DFT results

* Ag2InGaO4 (P-3m1), Mg on In's site, in equilibrium with the phases into which the crystal would decompose: r2SCAN with HSE06 band edges midgap formation energy 0.36 eV
* ZnGa₂O₄ (Imma, No. 74), Cl at the O position, site 8i at 0.24 0.25 1.0, in the growth that favours it most: r2SCAN with HSE06 band edges (remark: further charges may be stable) midgap formation energy 1.06 eV
* Ba3Sr4O7 (Immm), K on Ba's site, site 4i at 0 0 0.15, in the growth that favours it most: r2SCAN with HSE06 band edges midgap formation energy -0.72 eV
* Sc6WO12 (R-3), interstitial Sc, in the growth that favours it most: r2SCAN with HSE06 band edges (remark: further charges may be stable) midgap formation energy 0.39 eV
* LaTa₃O₉ (Pnma, No. 62), W at the Ta position, site 4a at 0 0 0, in the growth that favours it most: r2SCAN with HSE06 band edges (remark: further charges may be stable) midgap formation energy -0.67 eV
* MgCdO2 (R-3m), O vacancy, in the growth that favours it most: r2SCAN with HSE06 band edges (remark: further charges may be stable) midgap formation energy 0.21 eV
* 2H-BaNiO₃, antisite Ba on the Ni sublattice, in the growth that favours it most: r2SCAN with HSE06 band edges (remark: further charges may be stable) midgap formation energy 6.24 eV
* Ba₂MgB₆O₁₂ (R3̄, No. 148), Tb at the Ba position, in the growth that favours it most: r2SCAN with HSE06 band edges (remark: further charges may be stable) midgap formation energy 1.24 eV